Simulation summary

Mg3Nb6O11 (space group P-3m1), yttrium dopant on a magnesium site (YMg) (6-fold site), substituted fraction x = 1/6 by MACE-MPA-0 (machine-learned potential) => substitution energy E_sub -0.56 eV
Au3Si2Sr (space group P-1), gallium dopant on a silicon site (GaSi) (6-fold site), substituted fraction x = 1/8 by HSE => substitution energy E_sub -0.48 eV
Al6PtSr (space group P4/mmm), palladium dopant on a platinum site (PdPt), substituted fraction x = 1/4 by r²SCAN+SOC => substitution energy E_sub 0.91 eV
ordered CdS0.2Se0.2Te0.6 (space group P1), gallium dopant on a cadmium site (GaCd) (next to 1 S, 2 Se and 1 Te), substituted fraction x = 1/15 by PET-MAD-S 1.6 (machine-learned potential) => substitution energy E_sub 0.70 eV
CuInSTe (space group Cc), phosphorus dopant on a tellurium site (PTe), substituted fraction x = 1/8 by r²SCAN => substitution energy E_sub 0.70 eV
silicon carbide (space group P3m1), boron dopant on a carbon site (BC) (site 5 of 5), substituted fraction x = 1/20 by PET-OMAD-S+D3(BJ) (machine-learned potential) => substitution energy E_sub 2.04 eV
SnGe2Si5 (space group P3m1), Co substituting for Si (site 4 of 10), 1 in 30 by MACE-MPA-0 (machine-learned potential) => substitution energy E_sub 1.17 eV
A15 Nb3Sn (space group Pm-3n), Mo substituting for Sn, 1 in 8 by HSE => substitution energy E_sub 0.53 eV
BaGe7P12 (space group R-3), antimony dopant on a germanium site (SbGe) (6-fold site), substituted fraction x = 1/14 by MACE-MPA-0 (machine-learned potential) => substitution energy E_sub 0.16 eV
AgLaPt4 (space group F-43m), nickel dopant on a platinum site (NiPt), substituted fraction x = 1/16 by r²SCAN+rVV10 => substitution energy E_sub 0.73 eV
CrFe4Ir (space group F-43m), Rh substituting for Ir, 1 in 4 by r²SCAN => substitution energy E_sub 0.12 eV
MnPt6Y (space group P4/mmm), palladium dopant on a platinum site (PdPt) (next to 8 Pt and 4 Y), substituted fraction x = 1/24 by HSE (remark: doubtful: it includes the strain energy of another functional's geometry) => substitution energy E_sub 0.10 eV
Tl2ZrBr6 (space group R-3), In substituting for Tl, 1 in 8 by optB86b-vdW (remark: doubtful: it includes the strain energy of another functional's geometry) => substitution energy E_sub 0.32 eV
GaLiO6Pb2 (space group P-31m), vanadium dopant on a lead site, substituted fraction x = 1/6 by r²SCAN (remark: doubtful: it includes the strain energy of another functional's geometry) => substitution energy E_sub -4.73 eV
B2 CoFe (space group Pm-3m), Cd substituting for Fe, 1 in 16 by r²SCAN => substitution energy E_sub 1.58 eV
zirconium monosulfide (space group P4/nmm), lead dopant on a zirconium site (PbZr), substituted fraction x = 1/16 by r²SCAN => substitution energy E_sub 3.37 eV